According to r2SCAN, WNi5Ir6 (Immm) has a magnetization M of 0.1 μB/atom. At the r2SCAN+U level, C16H12N4O22Rb2U (P-1) shows a nearest-neighbour bond length d(O–H) of 0.97 Å, a nearest-neighbour bond length d(C–O) of 1.22 Å, a nearest-neighbour bond length d(C–N) of 1.32 Å, a nearest-neighbour bond length d(U–O) of 1.77 Å and a nearest-neighbour bond length d(Rb–O) of 2.87 Å. According to r2SCAN+rVV10, In2Sn2S3 (C2/c) has a S 3p electron count per atom (filled states) of 4.6 and a centroid of the occupied S 3p PDOS (EF = 0) of -4.06 eV. At the r2SCAN level, Pb4Zr3TiO12 (P1) shows a Ti 3d electron count per atom (filled states) of 1.9, a centroid of the occupied Ti 3d PDOS (E_VBM = 0) of -3.18 eV, an O 2p electron count per atom (filled states) of 4.9 and a centroid of the occupied O 2p PDOS (E_VBM = 0) of -2.29 eV. At the r2SCAN level, La3Ir2In3 (P-62m) (remark: metallic, and in good metals electrons carry most of the heat) shows a Pugh ratio (K/G) of 3.21, a longitudinal wave velocity of 3.40 km s⁻¹, a sound velocity vT (shear mode) of 1.60 km s⁻¹, an average speed of sound of 1.80 km s⁻¹, a Debye characteristic temperature of 181 K and a minimal lattice thermal conductivity (k_min) of 0.42 W/m·K. According to r2SCAN, Y2MgAu3 (P-3m1) has a σ_abs/V for a small spherical nanoparticle in water at λ = 400–700 nm of 31 μm²/μm³ and a σ_abs/V for a small spherical nanoparticle in water at λ = 700–1350 nm of 4.5 μm²/μm³. According to r2SCAN+rVV10, PbSeCl (C2/m) has an effective mass of electrons of 0.81 m₀. At the r2SCAN+rVV10 level, CsPtS2 (Cmcm) shows a nearest-neighbour bond length d(Pt–S) of 2.30 Å and a nearest-neighbour bond length d(Cs–S) of 3.50 Å. At the r2SCAN+rVV10 level, C13H12N2O5 (P-1) shows a mean atoms-in-molecules (AIM) charge on C of 0.35 e, a mean atoms-in-molecules (AIM) charge on H of 0.07 e, a mean atoms-in-molecules (AIM) charge on O of -0.90 e and a mean atoms-in-molecules (AIM) charge on N of -0.44 e. At the r2SCAN level, CaLaRhGe2 (C2/m) shows an average interband contribution to Im(ε) in the 800–2500 nm range of 26. At the r2SCAN level, La2PtAuZn4 (Amm2) (remark: metallic, and in good metals electrons carry most of the heat) shows a κel at room temperature from the Wiedemann–Franz relation of 15 W/m·K, a Pugh ratio (K/G) of 3.11, a longitudinal wave velocity of 3.55 km s⁻¹, a sound velocity vT (shear mode) of 1.68 km s⁻¹, an average speed of sound of 1.89 km s⁻¹, a Debye characteristic temperature of 207 K and a minimal lattice thermal conductivity (k_min) of 0.52 W/m·K. According to r2SCAN, PtCuAg2 (Pmm2) has an average interband contribution to Im(ε) in the 800–2500 nm range of 29. According to r2SCAN+rVV10 shifted to the HSE06 gap, AgClF2 (P-1) has a n(0) of 1.93, an optical dielectric constant of 3.73, an optical constant n at 589 nm of 2.51, a long-wavelength refractive-index anisotropy of 0.772, a Δn at 589 nm of 1.379 and a threshold energy for direct absorption of 1 per micrometer of 2.04 eV. At the r2SCAN level, ScCuGe (P-62m) shows a compression modulus of 114 GPa. At the r2SCAN+rVV10 level, Rb3Y3SnS8 (R-3m) shows an effective mass of electrons of 0.38 m₀. At the r2SCAN+rVV10 level, CrZr3Se8 (R-3m) shows a mean atoms-in-molecules (AIM) charge on Cr of 1.25 e, a mean atoms-in-molecules (AIM) charge on Zr of 2.01 e and a mean atoms-in-molecules (AIM) charge on Se of -0.91 e.